P63/mmc BaNiO3(10-10)/C2/m Ga2O3(100) | r2SCAN+rVV10 with HSE06 band edges | valence band discontinuity ΔE$_v$ (positive if higher in BaNiO$_3$): 0.614 eV | conduction band discontinuity ΔE$_c$ (positive if higher in BaNiO$_3$): -0.357 eV
CuGaSe$_2$(101) (I$\bar{4}$2d)/Ba$_2$BiSbO$_6$(10$\bar{1}$4) (R$\bar{3}$) junction | r2SCAN+rVV10 with HSE06 band edges | valence band discontinuity ΔE$_v$ (positive if higher in CuGaSe$_2$): 0.909 eV | conduction band discontinuity ΔE$_c$ (positive if higher in CuGaSe$_2$): -0.428 eV
BP(110) (F$\bar{4}$3m)/Cu$_2$SiSe$_3$(010) (Cc) junction | r2SCAN+rVV10 with HSE06 band edges | valence band discontinuity ΔE$_v$ (positive if higher in BP): 0.148 eV | conduction band discontinuity ΔE$_c$ (positive if higher in BP): 0.685 eV
GaSb(100) (F$\bar{4}$3m)/YCuO$_2$(11$\bar{2}$2) (P6$_3$/mmc) junction | r2SCAN+rVV10 with HSE06 band edges | valence band discontinuity ΔE$_v$ (positive if higher in GaSb): 2.24 eV | conduction band discontinuity ΔE$_c$ (positive if higher in GaSb): -1.07 eV
CaGeN$_2$(001) (I$\bar{4}$2d)/GaAs(100) (F$\bar{4}$3m) junction | r2SCAN+rVV10 with HSE06 band edges | valence band discontinuity ΔE$_v$ (positive if higher in CaGeN$_2$): -1.52 eV | conduction band discontinuity ΔE$_c$ (positive if higher in CaGeN$_2$): 1.18 eV
SiS$_2$(100) (Ibam)/RhF$_3$(01$\bar{1}$2) (R$\bar{3}$c) junction | r2SCAN+rVV10 with HSE06 band edges | valence band discontinuity ΔE$_v$ (positive if higher in SiS$_2$): 1.02 eV | conduction band discontinuity ΔE$_c$ (positive if higher in SiS$_2$): 1.69 eV
Bi$_2$SiO$_5$(110) (Cmc2$_1$)/ZnGeP$_2$(110) (I$\bar{4}$2d) junction, fit 3 | r2SCAN+rVV10 with HSE06 band edges | valence band discontinuity ΔE$_v$ (positive if higher in Bi$_2$SiO$_5$): -2.17 eV | conduction band discontinuity ΔE$_c$ (positive if higher in Bi$_2$SiO$_5$): -0.299 eV
Rb$_2$O(110) (Fm$\bar{3}$m)/AlP(110) (F$\bar{4}$3m) junction | r2SCAN+rVV10 with HSE06 band edges | valence band discontinuity ΔE$_v$ (positive if higher in Rb$_2$O): 1.34 eV | conduction band discontinuity ΔE$_c$ (positive if higher in Rb$_2$O): 1.82 eV
MgSe(100) (Fm$\bar{3}$m)/KPrTe$_2$(0001) (R$\bar{3}$m) junction | r2SCAN+rVV10 with HSE06 band edges (remark: 4f levels left out) | valence band discontinuity ΔE$_v$ (positive if higher in MgSe): -2.59 eV | conduction band discontinuity ΔE$_c$ (positive if higher in MgSe): -1.66 eV
R-3 CaSnF6(01-12) on 4H SiC(10-10) | r2SCAN+rVV10 with HSE06 band edges | valence band discontinuity ΔE$_v$ (positive if higher in CaSnF$_6$): -4.65 eV | conduction band discontinuity ΔE$_c$ (positive if higher in CaSnF$_6$): 0.180 eV
I4/mmm Na2HgO2(001) on C2/c Y2MoO6(110) | r2SCAN+rVV10 with HSE06 band edges | valence band discontinuity ΔE$_v$ (positive if higher in Na$_2$HgO$_2$): 2.09 eV | conduction band discontinuity ΔE$_c$ (positive if higher in Na$_2$HgO$_2$): 1.55 eV
Pna21 MgSiN2(010) on R-3c Ga2O3(01-12) | r2SCAN+rVV10 with HSE06 band edges | valence band discontinuity ΔE$_v$ (positive if higher in MgSiN$_2$): 0.895 eV | conduction band discontinuity ΔE$_c$ (positive if higher in MgSiN$_2$): 1.85 eV
P-4m2 AlGaAs2(100) [zincblende (110)] on Pnma Bi2S3(100) | r2SCAN+rVV10 with HSE06 band edges | valence band discontinuity ΔE$_v$ (positive if higher in AlGaAs$_2$): 1.46 eV | conduction band discontinuity ΔE$_c$ (positive if higher in AlGaAs$_2$): 1.58 eV
Zn$_3$P$_2$(001) (P4$_2$/nmc)/Pb$_2$ZrTiO$_6$(110) (I4mm) [perovskite (100)] junction | r2SCAN+rVV10 with HSE06 band edges | valence band discontinuity ΔE$_v$ (positive if higher in Zn$_3$P$_2$): 3.01 eV
Ag$_3$PS$_4$(010) (Pmn2$_1$)/ZnS(10$\bar{1}$0) (P6$_3$mc) [4H polytype] junction | r2SCAN+rVV10 with HSE06 band edges | valence band discontinuity ΔE$_v$ (positive if higher in Ag$_3$PS$_4$): 0.443 eV | conduction band discontinuity ΔE$_c$ (positive if higher in Ag$_3$PS$_4$): -0.703 eV
OsAl$_2$(110) (I4/mmm)/Ge(111) (Fd$\bar{3}$m) junction | r2SCAN+rVV10 with HSE06 band edges | valence band discontinuity ΔE$_v$ (positive if higher in OsAl$_2$): -0.355 eV | conduction band discontinuity ΔE$_c$ (positive if higher in OsAl$_2$): 0.00810 eV
PtP$_2$(110) (Pa$\bar{3}$)/WSe$_2$(0001) (P6$_3$/mmc) junction, fit 2 | r2SCAN+rVV10 with HSE06 band edges | valence band discontinuity ΔE$_v$ (positive if higher in PtP$_2$): -0.300 eV | conduction band discontinuity ΔE$_c$ (positive if higher in PtP$_2$): 0.0419 eV
GaN(11$\bar{2}$0) (P6$_3$mc)/AgGaTe$_2$(101) (I$\bar{4}$2d) junction | r2SCAN+rVV10 with HSE06 band edges | valence band discontinuity ΔE$_v$ (positive if higher in GaN): -1.28 eV | conduction band discontinuity ΔE$_c$ (positive if higher in GaN): 0.866 eV
R-3c InF3(10-14) on F-43m ZnTe(110) | r2SCAN+rVV10 with HSE06 band edges | valence band discontinuity ΔE$_v$ (positive if higher in InF$_3$): -5.37 eV | conduction band discontinuity ΔE$_c$ (positive if higher in InF$_3$): -0.968 eV
P63mc PbI2(0001) [4H polytype] on R-3m CaGa2As2(10-14) | r2SCAN+rVV10 with HSE06 band edges | valence band discontinuity ΔE$_v$ (positive if higher in PbI$_2$): -3.28 eV | conduction band discontinuity ΔE$_c$ (positive if higher in PbI$_2$): -1.49 eV
ZnAl$_2$O$_4$(111) (Fd$\bar{3}$m)/MgAl$_2$O$_4$(111) (Fd$\bar{3}$m) junction, fit 3 | r2SCAN+rVV10 with HSE06 band edges | valence band discontinuity ΔE$_v$ (positive if higher in ZnAl$_2$O$_4$): 0.519 eV | conduction band discontinuity ΔE$_c$ (positive if higher in ZnAl$_2$O$_4$): -0.711 eV
CuAlTe$_2$(001) (I$\bar{4}$2d)/MoTe$_2$(0001) (P6$_3$/mmc) junction | r2SCAN+rVV10 with HSE06 band edges | valence band discontinuity ΔE$_v$ (positive if higher in CuAlTe$_2$): -0.713 eV | conduction band discontinuity ΔE$_c$ (positive if higher in CuAlTe$_2$): 0.190 eV
Fm-3m NaI(100) on F-43m InP(110) | r2SCAN+rVV10 with HSE06 band edges | valence band discontinuity ΔE$_v$ (positive if higher in NaI): -1.10 eV | conduction band discontinuity ΔE$_c$ (positive if higher in NaI): 1.99 eV
BiInO$_3$(100) (Pna2$_1$)/ZnS(100) (F$\bar{4}$3m) junction | r2SCAN+rVV10 with HSE06 band edges | valence band discontinuity ΔE$_v$ (positive if higher in BiInO$_3$): -0.226 eV | conduction band discontinuity ΔE$_c$ (positive if higher in BiInO$_3$): 0.208 eV
F-43m AlP(100) on Pnma Na2S5(011) | r2SCAN+rVV10 with HSE06 band edges | valence band discontinuity ΔE$_v$ (positive if higher in AlP): -0.582 eV | conduction band discontinuity ΔE$_c$ (positive if higher in AlP): -1.10 eV
R-3c Cr2O3(0001) on F-43m InP(111)A, fit 2 | r2SCAN+rVV10 with HSE06 band edges | valence band discontinuity ΔE$_v$ (positive if higher in Cr$_2$O$_3$): -2.20 eV | conduction band discontinuity ΔE$_c$ (positive if higher in Cr$_2$O$_3$): 0.966 eV
PbZrO$_3$(011) (Pbam)/Sr$_3$P$_4$(010) (Fdd2) junction | r2SCAN+rVV10 with HSE06 band edges | valence band discontinuity ΔE$_v$ (positive if higher in PbZrO$_3$): -2.28 eV | conduction band discontinuity ΔE$_c$ (positive if higher in PbZrO$_3$): -0.244 eV
MgO(100) (Fm$\bar{3}$m)/CaHI(001) (P4/nmm) junction | r2SCAN+rVV10 with HSE06 band edges | valence band discontinuity ΔE$_v$ (positive if higher in MgO): 0.0797 eV | conduction band discontinuity ΔE$_c$ (positive if higher in MgO): 2.86 eV
Ge$_2$ON$_2$(110) (Cmc2$_1$)/Ar(110) (Fm$\bar{3}$m) junction | r2SCAN+rVV10 with HSE06 band edges | valence band discontinuity ΔE$_v$ (positive if higher in Ge$_2$ON$_2$): 3.16 eV | conduction band discontinuity ΔE$_c$ (positive if higher in Ge$_2$ON$_2$): -2.79 eV
La$_2$O$_3$(0001) (P$\bar{3}$m1)/La$_2$O$_2$Se(0001) (P$\bar{3}$m1) junction | r2SCAN+rVV10 with HSE06 band edges | valence band discontinuity ΔE$_v$ (positive if higher in La$_2$O$_3$): -1.49 eV | conduction band discontinuity ΔE$_c$ (positive if higher in La$_2$O$_3$): 0.522 eV
SiO$_2$(100) (I$\bar{4}$2d)/P$_2$O$_5$(100) (Pnma) junction | r2SCAN+rVV10 with HSE06 band edges | valence band discontinuity ΔE$_v$ (positive if higher in SiO$_2$): -1.63 eV | conduction band discontinuity ΔE$_c$ (positive if higher in SiO$_2$): -1.41 eV
Fm-3m CaO(100)/P4/mmm K2PtCl4(001) | r2SCAN+rVV10 with HSE06 band edges | valence band discontinuity ΔE$_v$ (positive if higher in CaO): 0.534 eV | conduction band discontinuity ΔE$_c$ (positive if higher in CaO): 2.77 eV